First-principles data

Calculations on YLF (LiYF$_4$) (P4/nbm) (temperature: 300) with Boltzmann equation in the hybrid HSE06 yield a κ$_l$,avg (HSE06, T = 300 K) of 7.4 W/(m K), a smallest eigenvalue of κ$_{lat}$ (HSE06, phonon BTE, T = 300 K) of 4.45 W/(m K), a lattice thermal conductivity anisotropy ratio κ$_{max}$/κ$_{min}$ at 300 K (BTE, HSE06) of 1.98, an average phonon linewidth-to-frequency ratio at 300 K from the Boltzmann transport equation with HSE06 of 2.70 % and a HSE06 BTE fraction of phonon thermal conductivity arising from intermode tunneling at 300 K of 7.00 %. Experimentally, LiYF4 (scheelite, I41/a) has a thermal conductivity of 6 W/(m K) (300 K).
Calculations on 2H-LiNbSe$_2$ (temperature: 300) with Boltzmann equation in the hybrid HSE06 yield a κ$_l$,avg (HSE06, T = 300 K) of 9.3 W/(m K), a smallest eigenvalue of κ$_{lat}$ (HSE06, phonon BTE, T = 300 K) of 2.51 W/(m K), a lattice thermal conductivity anisotropy ratio κ$_{max}$/κ$_{min}$ at 300 K (BTE, HSE06) of 5.06, an average phonon linewidth-to-frequency ratio at 300 K from the Boltzmann transport equation with HSE06 of 2.08 % and a HSE06 BTE fraction of phonon thermal conductivity arising from intermode tunneling at 300 K of 1.27 %.
Calculations on BeAl$_4$S$_7$ (C2) (temperature: 300) with Boltzmann equation in the hybrid HSE06 yield a κ$_l$,avg (HSE06, T = 300 K) of 16.1 W/(m K), a smallest eigenvalue of κ$_{lat}$ (HSE06, phonon BTE, T = 300 K) of 14.56 W/(m K), a lattice thermal conductivity anisotropy ratio κ$_{max}$/κ$_{min}$ at 300 K (BTE, HSE06) of 1.19, an average phonon linewidth-to-frequency ratio at 300 K from the Boltzmann transport equation with HSE06 of 0.63 % and a HSE06 BTE fraction of phonon thermal conductivity arising from intermode tunneling at 300 K of 0.78 %.
With Boltzmann equation in the hybrid HSE06, we obtain for Os$_8$Al$_4$Ge$_3$Si$_6$ (C2/c) (temperature: 300) a κ$_l$,avg (HSE06, T = 300 K) of 2.15 W/(m K), a smallest eigenvalue of κ$_{lat}$ (HSE06, phonon BTE, T = 300 K) of 1.79 W/(m K), a lattice thermal conductivity anisotropy ratio κ$_{max}$/κ$_{min}$ at 300 K (BTE, HSE06) of 1.41, a mean relative phonon linewidth at 300 K (HSE06) of 1.9 % and a HSE06 BTE fraction of phonon thermal conductivity arising from intermode tunneling at 300 K of 23.22 %.
Calculations on ZnBeO$_2$ (I-42d) (temperature: 300) with Boltzmann equation in the hybrid HSE06 yield a κ$_l$,avg (HSE06, T = 300 K) of 26.3 W/(m K), a smallest eigenvalue of κ$_{lat}$ (HSE06, phonon BTE, T = 300 K) of 23.79 W/(m K), a lattice thermal conductivity anisotropy ratio κ$_{max}$/κ$_{min}$ at 300 K (BTE, HSE06) of 1.16, an average phonon linewidth-to-frequency ratio at 300 K from the Boltzmann transport equation with HSE06 of 0.88 % and a HSE06 BTE fraction of phonon thermal conductivity arising from intermode tunneling at 300 K of 1.21 %.
With Boltzmann equation in the hybrid HSE06, we obtain for NbSbO5 (C2) (temperature: 300) a κ$_l$,avg (HSE06, T = 300 K) of 11.6 W/(m K), a smallest eigenvalue of κ$_{lat}$ (HSE06, phonon BTE, T = 300 K) of 8.56 W/(m K), a lattice thermal conductivity anisotropy ratio κ$_{max}$/κ$_{min}$ at 300 K (BTE, HSE06) of 1.70, an average phonon linewidth-to-frequency ratio at 300 K from the Boltzmann transport equation with HSE06 of 1.30 % and a HSE06 BTE fraction of phonon thermal conductivity arising from intermode tunneling at 300 K of 3.00 %.
With Boltzmann equation in the hybrid HSE06, we obtain for ZnMn2WN4 (Pmn21) (temperature: 300) (remark: without scattering by spins) a κ$_l$,avg (HSE06, T = 300 K) of 25.9 W/(m K), a smallest eigenvalue of κ$_{lat}$ (HSE06, phonon BTE, T = 300 K) of 19.99 W/(m K) and a lattice thermal conductivity anisotropy ratio κ$_{max}$/κ$_{min}$ at 300 K (BTE, HSE06) of 1.45.
Calculations on PdGe$_2$O$_6$ (P4$_2$/mnm) (temperature: 300) with Boltzmann equation in the hybrid HSE06 yield a κ$_l$,avg (HSE06, T = 300 K) of 42.2 W/(m K), a smallest eigenvalue of κ$_{lat}$ (HSE06, phonon BTE, T = 300 K) of 36.00 W/(m K), a lattice thermal conductivity anisotropy ratio κ$_{max}$/κ$_{min}$ at 300 K (BTE, HSE06) of 1.52, an average phonon linewidth-to-frequency ratio at 300 K from the Boltzmann transport equation with HSE06 of 0.67 % and a HSE06 BTE fraction of phonon thermal conductivity arising from intermode tunneling at 300 K of 1.26 %.
Calculations on LuCu2O4 (C2/c) (temperature: 300) with Boltzmann equation in the hybrid HSE06 (remark: without scattering by spins) yield a κ$_l$,avg (HSE06, T = 300 K) of 12.28 W/(m K), a smallest eigenvalue of κ$_{lat}$ (HSE06, phonon BTE, T = 300 K) of 11.03 W/(m K) and a lattice thermal conductivity anisotropy ratio κ$_{max}$/κ$_{min}$ at 300 K (BTE, HSE06) of 1.26.
Calculations on TlVTeO$_6$ (Ima2) (temperature: 300) with Boltzmann equation in the hybrid HSE06 yield a κ$_l$,avg (HSE06, T = 300 K) of 1.74 W/(m K), a smallest eigenvalue of κ$_{lat}$ (HSE06, phonon BTE, T = 300 K) of 1.16 W/(m K), a lattice thermal conductivity anisotropy ratio κ$_{max}$/κ$_{min}$ at 300 K (BTE, HSE06) of 2.10, a mean relative phonon linewidth at 300 K (HSE06) of 4.0 % and a HSE06 BTE fraction of phonon thermal conductivity arising from intermode tunneling at 300 K of 27.65 %.